NpPa2AcO8 (I-4m2, tetragonal) by r2SCAN meta-GGA -> effective mass of electrons 2.80 m_e
Cm2Se2S (Cmcm, orthorhombic) by r2SCAN+rVV10 -> effective mass of electrons 0.50 m_e
ScBi2Tl3S6 (C2/m, monoclinic) by r2SCAN+rVV10 -> effective mass of electrons 0.30 m_e
tetragonal lanthanum oxide fluoride by r2SCAN meta-GGA -> effective mass of electrons 3.30 m_e